Compound; System; Functional; Remark; Result
clean (110)-oriented RuAl surface; "surface Al atom (bonded to 6 Ru and 3 Al, and to F of the adsorbate; level with the adsorbate-free surface's top heavy atom) beside reacted ClF3 (split into Cl (on Al and Ru), F (on Al and Ru) and 2 × F (on Al)), adsorbate coverage of 1.00 per nm²"; r2SCAN ΔSCF on r2SCAN+rVV10 geometries; "its lab check passed, but had no case like this; its calibration, in a metal, may not carry over; other products may be lower"; aluminum 2p3/2 electron binding energy below the Fermi level after calibration against a single experimental peak 72.28 eV
pristine (0001) facet of α-phase Al2O3; "surface Al atom (bonded to 3 O, and to N of the adsorbate; 0.4 Å above the adsorbate-free surface's top heavy atom) beside intact adsorbed SiH2(NEt2)2, adsorbate coverage of 0.73 per nm²"; HSE06 ΔSCF on r2SCAN+rVV10 geometries; "its lab check passed, but had no case like this; partly dissociated, with a bond stretched by over 18%; its calibration, in a metal, may not carry over"; Al 2p3/2 XPS peak position on a binding-energy scale zeroed at the adsorbate-free surface's vacuum level and calibrated with one measured line 78.27 eV
clean (10-10)-oriented AlN surface; "surface Al atom (bonded to 3 N, and to Cl of the adsorbate; level with the adsorbate-free surface's top heavy atom; Al-N 1.78 to 1.90 Å, Al-adsorbate Cl 2.35 Å; one of 2 alike) beside intact adsorbed ZrCl4, adsorbate coverage of 1.08 per nm²"; PBEsol ΔSCF on r2SCAN+rVV10 geometries; "its lab check passed, but had no case like this; its calibration, in a metal, may not carry over"; Al 2p3/2 XPS peak position on a binding-energy scale zeroed at the adsorbate-free surface's vacuum level and calibrated with one measured line 77.97 eV
bare NiAl(110); "surface Al atom (bonded to 6 Ni and 4 Al, and to Cl of the adsorbate; level with the adsorbate-free surface's top heavy atom) beside reacted SiMeCl3 (split into CH3Cl2Si (on Ni) and Cl (on Al and Ni)), coverage 1.08 per nm²"; r2SCAN ΔSCF on r2SCAN+rVV10 geometries; "its lab check passed, but had no case like this; its calibration, in a metal, may not carry over; other products may be lower"; aluminum 2p3/2 electron binding energy below the Fermi level after calibration against a single experimental peak 72.93 eV